First-principles data

LiNi4Sn5 (P-6m2) by phonons alone in r2SCAN, at 300 K => r2SCAN electron mean free path at room temperature 11.1 nm
D022 NbPd3 (I4/mmm) by phonons alone in r2SCAN, at 300 K => r2SCAN electron mean free path at room temperature 12.0 nm
Ac2Al2I (P63/mmc) by phonons alone in r2SCAN, at 300 K => r2SCAN electron mean free path at room temperature 10.1 nm
Nb3B4 (Immm) by phonons alone in r2SCAN, at 300 K => r2SCAN electron mean free path at room temperature 11.4 nm